First-principles data

1. As vacancy near the interface of Al2O3 on As-terminated In0.5Ga0.5As(001), interface 1 (Al2O3 on the upper As-terminated (001) face of In0.5Ga0.5As), 3.8 Å into In0.5Ga0.5As, bonded to 2 Ga + 2 In: hybrid DFT (HSE06) (remark: one site in one model; shallow levels aren't counted; includes a wider rearrangement of the stack) stable charge with the Fermi level at the VBM of In0.5Ga0.5As 1 e, stable charge with the Fermi level at the CBM of In0.5Ga0.5As -1 e